* 4H-SiC, complex of a H interstitial and Ti on the Si site, 4H polytype, charge 0, spin 1/2, on the quasi-cubic site of Si, about Cs symmetry, nucleus: Si with 4 C at 1.84 to 1.93 Å, 2.83 Å from the atom with the most spin: DD-PBE0 on HSE06 geometries (remark: this charge is never the stable one; the isotropic part lacks core polarization) ²⁹Si Fermi contact term -46.2 MHz, axial spin-dipolar term b of the ²⁹Si A-tensor (A∥ = a_iso + 2b) -1.20 MHz